Compound  Space group  Case  Functional  Result
Zr2CN  R-3m  -1% biaxial strain in the (0001) plane  RPBE  calculated band gap E_g 0.00 eV
HfZrO4  Pc  +1.5% biaxial strain in the (100) plane  PET-OMAD-S (machine-learned potential)  volume per atom 11.7 Å³/atom